First-principles data

[DFT-r2SCAN] RbCl3 (I4/mcm): volume = 31.6 Å³ per atom